Calculated properties

Within ωB97M(2) with measured sublimation enthalpies, the reaction 6 AlH3(N(CH3)3)(g) + WCl6(g) → W(s) + 6 AlCl(g) + 6 N(CH3)3(g) + 9 H2(g) (remark: the same calculation in ωB97M-V missed its lab check) is found to have a ΔH(298 K) of reaction of 3.48 eV.